Calculated properties

[LAK on r2SCAN geometries] InGaZnO4 (amorphous, low density, 5.24 g/cm³), Ga atom (bonded to 4 O; 2.99 Å from the defect) at interstitial H (charge -1; as a hydroxyl; nearest metals Zn at 2.5 Å, In at 2.7 Å, Zn at 2.7 Å, Ga at 3.0 Å and Zn at 3.2 Å) (remark: such values missed their lab check; a learned potential made the glass; metals trap two of the electrons, and in HSE06 such forms are almost never as stable as charge +1; includes a lasting rearrangement of the glass): ⁷¹Ga quadrupole coupling constant (C_Q) = 25.6 MHz